Simulation summary

r2SCAN run on rhombohedral AlLaO3 [No. 167], migration of the Ta interstitial, charge state +5 (remark: In r2SCAN a form with the displaced host atom further from the guest, or the host further rearranged, lies up to 0.7 eV below the lowest compact form) finished: ΔE_m for 3D migration = 4.10 eV
r2SCAN run on beta-Zr2N2S, (10-12) slab, outermost layer Zr, subsurface N, from the bulk band edges finished: VBM depth below vacuum = 3.5 eV
HSE06 run on gallium selenide (GaSe) [No. 187], V_Ga, site 2g at 0 0 0.08 (remark: further charges may be stable) finished: transition level ε(2-/-) measured from the VBM = 1.79 eV, transition level ε(2-/-) measured down from the CBM = 0.06 eV, transition level ε(3-/2-) measured from the VBM = 1.84 eV, transition level ε(3-/2-) measured down from the CBM = 0.00 eV
r2SCAN run on iron molybdenum sulfide (FeMo3S4) [No. 2], (010) slab, outermost layer FeS, subsurface S finished: mean in-plane tensile surface stress = -0.1 N/m
r2SCAN with HSE06 band edges run on ilmenite-type TiZnO3 [No. 148], F_O, in the growth that favours it most (remark: further charges may be stable) finished: charge-state +1 formation energy (E_F at the VB maximum) = -3.09 eV, charge-state 0 formation energy (E_F at the VB maximum) = 0.79 eV
r2SCAN run on MgCo2Si [P4/mmm], (001) surface, ending in half a plane of Mg over Co finished: surface energy = 1.9 J m-2
r2SCAN run on Mg2CoRh5B2 [P4/mbm], (110) surface, ending in 2 Co over MgRh2 and, on the other side, ending in MgRh2 over B finished: mean E_surf = 2.10 J m-2, average of the principal surface stresses (mean of both faces, tension positive) = 2.1 N/m
r2SCAN with HSE06 band edges run on Nb2O14S3 [No. 33], Li_i, in the growth that favours it most finished: defect formation energy at mid-gap = -0.25 eV